Simulation summary

## amorphous In-Ga-Zn oxide (In:Ga:Zn = 1:3:2), O atom (bonded to 1 In and 2 Zn; 3.84 Å from the defect) at interstitial H (charge -1; as a hydroxyl; nearest metals Zn at 2.4 Å, Zn at 2.5 Å, Ga at 2.5 Å, Zn at 2.8 Å and In at 3.1 Å)
HSE06 on r2SCAN geometries results
remark: such values missed their lab check; a learned potential made the glass; metals trap two of the electrons, and in HSE06 such forms are almost never as stable as charge +1; includes a lasting rearrangement of the glass
quadrupole coupling C_Q of ¹⁷O: 5.77 MHz

## amorphous In-Ga-Zn oxide (In:Ga:Zn = 1:1:4), O atom (bonded to 2 In and 2 Zn at 1.99 to 2.18 Å), defect-free, quenched sample 4
r2SCAN results
remark: such values missed their lab check; a learned potential made the glass; the sign means little, as η is near 1
quadrupole coupling C_Q of ¹⁷O: -2.05 MHz
field-gradient asymmetry η: 0.97

## In-Ga-Zn oxide (amorphous, 5:1:6 metal atomic ratio), O atom (bonded to 2 In and 2 Zn; to 1 In and 2 Zn without the defect; 2.81 Å from the defect) at an O vacancy holding one H (charge -1; as H on metal; the missing O was bonded to 2 In and 2 Zn; nearest metals Zn at 2.0 Å, Zn at 2.1 Å, In at 2.1 Å, In at 2.3 Å and In at 3.7 Å)
r2SCAN results
remark: such values missed their lab check; a learned potential made the glass; metals trap two of the electrons, and in HSE06 such forms are almost never as stable as charge +1; includes a lasting rearrangement of the glass
quadrupole coupling C_Q of ¹⁷O: -2.16 MHz
field-gradient asymmetry η: 0.47

## a-InGaZnO4 model prepared by cooling at 270 K/ps, O atom (bonded to 2 Ga and 1 Zn; to 1 In, 2 Ga and 1 Zn without the defect; 2.79 Å from the defect) at interstitial H (charge -1; as a hydroxyl; nearest metals Zn at 2.4 Å, Ga at 2.4 Å, Ga at 2.8 Å, Ga at 3.4 Å and Ga at 3.6 Å)
r2SCAN results
remark: such values missed their lab check; a learned potential made the glass; metals trap two of the electrons, and in HSE06 such forms are almost never as stable as charge +1; includes a lasting rearrangement of the glass
quadrupole coupling C_Q of ¹⁷O: 5.44 MHz
field-gradient asymmetry η: 0.38

## In-Ga-Zn oxide (amorphous, 1:2:1 metal atomic ratio), O atom (bonded to 1 In, 1 Ga and 2 Zn at 1.96 to 2.17 Å), defect-free, melt-quenched sample 1
HSE06 on r2SCAN geometries results
remark: such values missed their lab check; a learned potential made the glass
quadrupole coupling C_Q of ¹⁷O: 3.76 MHz

## am-Ga2O3, O atom (bonded to 3 Ga; 3.56 Å from the defect) at an O vacancy holding two H (charge +2; as one H on metal and a hydroxyl; the missing O was bonded to 3 Ga; nearest metals Ga at 1.8 Å, Ga at 1.9 Å, Ga at 2.2 Å, Ga at 2.8 Å and Ga at 2.9 Å)
r2SCAN results
remark: such values missed their lab check; a learned potential made the glass
quadrupole coupling C_Q of ¹⁷O: 6.01 MHz
field-gradient asymmetry η: 0.08

## amorphous In-Ga-O with In:Ga = 3:1, O atom (bonded to 3 In and 1 Ga at 1.86 to 2.55 Å), defect-free, melt-quenched sample 1
LAK on r2SCAN geometries results
remark: such values missed their lab check; a learned potential made the glass
quadrupole coupling C_Q of ¹⁷O: 3.24 MHz

## amorphous In-Zn-O with In:Zn = 1:2, O atom (bonded to 2 In and 1 Zn; 3.41 Å from the defect) at an O vacancy holding one H (charge +1; as H on metal; the missing O was bonded to 4 In; nearest metals In at 1.9 Å, In at 2.2 Å, In at 2.5 Å, Zn at 2.9 Å and In at 2.9 Å)
HSE06 on r2SCAN geometries results
remark: such values missed their lab check; a learned potential made the glass
quadrupole coupling C_Q of ¹⁷O: 4.73 MHz

## In-Ga-Zn oxide (amorphous, 2:1:2 metal atomic ratio), O atom (bonded to 1 Ga and 3 Zn; 2.88 Å from the defect) at an O vacancy holding one H (charge -1; as H on metal; the missing O was bonded to 1 In, 1 Ga and 2 Zn; nearest metals Ga at 1.5 Å, In at 1.9 Å, Zn at 2.2 Å, In at 3.0 Å and In at 3.6 Å)
r2SCAN results
remark: such values missed their lab check; a learned potential made the glass; metals trap two of the electrons, and in HSE06 such forms are almost never as stable as charge +1
quadrupole coupling C_Q of ¹⁷O: -2.78 MHz
field-gradient asymmetry η: 0.81

## In-Ga-Zn oxide (amorphous, 4:2:3 metal atomic ratio), O atom (bonded to 1 In and 2 Zn; 3.56 Å from the defect) at an O vacancy holding one H (charge +1; as H on metal; the missing O was bonded to 3 In and 1 Zn; nearest metals In at 2.1 Å, In at 2.3 Å, Zn at 2.3 Å, In at 2.4 Å and Zn at 3.2 Å)
HSE06 on r2SCAN geometries results
remark: such values missed their lab check; a learned potential made the glass
quadrupole coupling C_Q of ¹⁷O: 4.26 MHz

## In-Ga-Zn oxide (amorphous, 2:2:1 metal atomic ratio), O atom (bonded to 1 In, 2 Ga and 1 Zn; 3.13 Å from the defect) at interstitial H (charge -1; as H on metal; nearest metals In at 1.9 Å, In at 2.0 Å, Zn at 2.5 Å, Ga at 2.7 Å and Zn at 3.1 Å)
LAK on r2SCAN geometries results
remark: such values missed their lab check; a learned potential made the glass; usually not the lowest form at this charge; includes a lasting rearrangement of the glass
quadrupole coupling C_Q of ¹⁷O: -2.31 MHz

## In-Ga-Zn oxide (amorphous, 3:1:2 metal atomic ratio), O atom (bonded to 2 Ga and 1 Zn; 3.36 Å from the defect) at interstitial H (charge +1; as a hydroxyl; nearest metals Zn at 2.5 Å, In at 2.5 Å, Zn at 2.7 Å, In at 2.8 Å and Ga at 3.5 Å)
LAK on r2SCAN geometries results
remark: such values missed their lab check; a learned potential made the glass; includes a lasting rearrangement of the glass
quadrupole coupling C_Q of ¹⁷O: 2.78 MHz